First-principles data

Ni3PtAg2Cu2Al8 (Fmm2) / PET-OMat-S (machine-learned potential) / formation energy: -0.31 eV atom⁻¹
ZrMoN (No. 129) / optB88-vdW (remark: doubtful: it includes the strain energy of another functional's geometry) / formation energy: -1.43 eV atom⁻¹
Ti4Pt2Si3Ge (Amm2) / DFT (PBEsol) / formation energy: -0.91 eV atom⁻¹
ordered InCl0.6I0.4 (No. 12) / DFT (PBEsol) (remark: doubtful: it relaxed to a cell whose proportions differ from the given one's by over 8%) / formation energy: -0.67 eV atom⁻¹
Y3ScRh4Te4 (No. 215) / DFT (PBEsol) / formation energy: -1.11 eV atom⁻¹
Sc2Pd2Sn (No. 127) / r2SCAN+SOC (remark: doubtful: it includes the strain energy of another functional's geometry) / formation energy: -0.92 eV atom⁻¹
Nb2WMo4 (Fmm2) / hybrid DFT (HSE06) (remark: doubtful: it includes the strain energy of another functional's geometry) / formation energy: -0.05 eV atom⁻¹
Au3Cu2 (No. 71) / SevenNet-0 (machine-learned potential) (remark: doubtful: it relaxed to a cell whose proportions differ from the given one's by over 8%) / formation energy: -0.03 eV atom⁻¹
Sc2NiIn (P4/mmm) / hybrid DFT (HSE06) (remark: doubtful: it includes the strain energy of another functional's geometry) / formation energy: -0.53 eV atom⁻¹
NbPd2Al3 (No. 123) / DFT (PBEsol) / formation energy: -0.70 eV atom⁻¹
Ir2AgPt3Ni2Al8 (No. 38) / DFT (PBEsol) / formation energy: -0.74 eV atom⁻¹
ordered Ge0.75Si0.25C (No. 8) / DFT-LDA (remark: doubtful: it includes the strain energy of another functional's geometry) / formation energy: 0.67 eV atom⁻¹
ordered Zr0.5Ti0.5FeH (No. 12) / DFT (r2SCAN) (remark: doubtful: a missing or small moment may come from starting with too little spin, or none) / formation energy: -0.12 eV atom⁻¹
Sc3Pd2Al3Ga (No. 174) / DFT (r2SCAN) / formation energy: -0.85 eV atom⁻¹
Sr2PdAg3Sb4 (No. 115) / r2SCAN+SOC / formation energy: -0.54 eV atom⁻¹
Sc4Mn4PbSi3 (No. 107) / r2SCAN+rVV10 / formation energy: -0.54 eV atom⁻¹